Sc3RuZn8 (R3m); r2SCAN; interband ε2 (3 eV): 15; interband ε2 (5 eV): 11
yttrium oxyfluoride (YOF) (Fddd); r2SCAN; electron density of states mass: 0.57 m_e; effective density of conduction states at 300 K: 1.1e+19 per cm³; distance to the next conduction band: 0.75 eV; hole mass: 2.2 m_e; hole density of states mass: 4.5 m_e; effective density of valence states at 300 K: 2.4e+20 per cm³
Ho2LuN3 (P-3m1); r2SCAN shifted to the HSE06 gap (remark: 4f levels left out); calculated onset above band gap: 0.55 eV; onset of direct absorption at 10 per μm: 1.51 eV; direct absorption at 589 nm: 21 per μm; efficiency of an ideal solar cell 0.5 μm thick by direct absorption: 16.8 %
ScRuAl (Pnma); r2SCAN; plasma frequency: 3.91 eV; rms Fermi velocity: 4.16 ×10⁵ m/s; resistivity times mean free path: 14.3 ×10⁻¹⁶ Ω m²; lowest plasma frequency: 3.24 eV; highest plasma frequency: 4.88 eV; resistivity times mean free path along best axis: 8.44 ×10⁻¹⁶ Ω m²
KBaTaS4 (P21/m); r2SCAN+rVV10 shifted to the HSE06 gap; onset of direct absorption at 1 per μm: 3.75 eV; calculated onset above band gap: 0.27 eV; onset of direct absorption at 10 per μm: 3.93 eV; direct absorption at 589 nm: 0.00 per μm; efficiency of an ideal solar cell 0.5 μm thick by direct absorption: 0.5 %
C10H15As5Cu2FeI2 (P-1); r2SCAN+rVV10; formation energy: -0.10 eV/atom
Sc4GaC2Bi (P-6m2); r2SCAN; nearest neighbours (Sc–C): 2.26 Å; nearest neighbours (Sc–Ga): 3.00 Å; nearest neighbours (Sc–Bi): 3.21 Å
BaEu2PdO5 (P4/mbm); r2SCAN; density: 7.97 g/cm³
β-lead dioxide (P42/mnm); r2SCAN; plasma frequency: 0.67 eV; rms Fermi velocity: 2.29 ×10⁵ m/s; resistivity times mean free path: 338 ×10⁻¹⁶ Ω m²; lowest plasma frequency: 0.65 eV; highest plasma frequency: 0.71 eV; resistivity times mean free path along best axis: 318 ×10⁻¹⁶ Ω m²
Sr2BiGaSe5 (Cmc21); r2SCAN+rVV10; mean electron effective mass: 0.25 m_e
PuTiI4 (C2/m); r2SCAN+U+rVV10; volume: 37.7 Å³/atom
LiCuPdO4 (Imma); r2SCAN shifted to the HSE06 gap; calculated onset above band gap: 0.23 eV; onset of direct absorption at 10 per μm: 3.30 eV; direct absorption at 589 nm: 0.00 per μm; efficiency of an ideal solar cell 0.5 μm thick by direct absorption: 8.8 %